Computed values

TiNb2Mo3 (Cmm2) was studied in DFT-PBEsol, where its Debye temperature from elastic constants equals 380.1 K.
MgMoCu2 (P4/mmm) was studied in DFT-PBEsol, where its Debye temperature from elastic constants equals 398.4 K.
V2IrC (R3m) was studied in DFT-PBEsol, where its Debye temperature from elastic constants equals 556.1 K.
Cs2ScBiTe4 (P2/m) was studied in PET-MAD-S 1.6 (machine-learned potential), where its Debye temperature from elastic constants equals 170.9 K.
SrSn2S3 (P-3m1) was studied in DFT-PBEsol, where its Debye temperature from elastic constants equals 295.0 K.
Ge3Pb2C3 (Fmm2) was studied in DFT-PBEsol, where its Debye temperature from elastic constants equals 347.2 K.
ordered In0.5Ga0.5Ni (P4/mmm) was studied in vdW-DF2, where its Debye temperature from elastic constants equals 224.4 K.
Within DFT-HSE06, VPd2Zn (P4/mmm) is found to have a Debye temperature from elastic constants of 397.1 K.
Within DFT-PBEsol, LiCaBi (P63mc) is found to have a Debye temperature from elastic constants of 157.1 K.
Within DFT-PBEsol, CaMnSe2O8 (C2/m) is found to have a Debye temperature from elastic constants of 368.0 K.
Within DFT-PBEsol, FrNa2AsS4 (I-42m) is found to have a Debye temperature from elastic constants of 175.2 K.
LiTlS (P4/nmm) was studied in vdW-DF2, where its Debye temperature from elastic constants equals 132.6 K.
MgCd2Be2Te5 (I-4m2) was studied in DFT-PBEsol, where its Debye temperature from elastic constants equals 205.4 K.
ZnPt2Si2 (C2/m) was studied in DFT-PBEsol, where its Debye temperature from elastic constants equals 316.5 K.
Within SOGGA, Sr2CaO3 (P-3m1) is found to have a Debye temperature from elastic constants of 489.0 K.
RbBaP (P6_3/mmc) was studied in DFT-PBEsol, where its Debye temperature from elastic constants equals 219.3 K.
Within DFT-PBEsol, Be2Cd2HgTe5 (R3m) is found to have a Debye temperature from elastic constants of 186.5 K.
BaScTe3 (C2/m) was studied in DFT-PBEsol, where its Debye temperature from elastic constants equals 156.9 K.
Within DFT-HSE06, Cu2NiIn (P4/mmm) is found to have a Debye temperature from elastic constants of 313.7 K.
Within PET-OMat-S (machine-learned potential), CuInSn (R-3m) is found to have a Debye temperature from elastic constants of 200.9 K.
CsBaSrO6I (R3) was studied in SevenNet-0 (machine-learned potential), where its Debye temperature from elastic constants equals 250.8 K.
GaAl3N3P (Amm2) was studied in DFT-PBEsol, where its Debye temperature from elastic constants equals 664.2 K.
Within DFT-PBEsol, ZrAl2Ga (I4/mmm) is found to have a Debye temperature from elastic constants of 511.6 K.
Within DFT-PBEsol, CuAl2PSe2 (I-4m2) is found to have a Debye temperature from elastic constants of 345.4 K.
SrZnP (C2/m) was studied in DFT-PBEsol, where its Debye temperature from elastic constants equals 293.1 K.
MgZrGa2 (P4/mmm) was studied in DFT-PBEsol, where its Debye temperature from elastic constants equals 413.6 K.
Within DFT-HSE06, TiCu2Ga (P4/mmm) (remark: doubtful: it relaxed to a cell whose proportions differ from the given one's by over 8%) is found to have a Debye temperature from elastic constants of 345.8 K.
Rb2Ra2S3 (C2/m) was studied in DFT-PBEsol, where its Debye temperature from elastic constants equals 139.8 K.
Within vdW-DF3-opt2, SrLi2S2 (P-3m1) is found to have a Debye temperature from elastic constants of 421.8 K.
BeHg2Zn2Se5 (I-4m2) was studied in DFT-PBEsol, where its Debye temperature from elastic constants equals 220.5 K.
Within rev-vdW-DF2, AlBNAs (Amm2) is found to have a Debye temperature from elastic constants of 402.9 K.
Sr4MgS5 (I4/mmm) was studied in DFT-PBEsol, where its Debye temperature from elastic constants equals 355.4 K.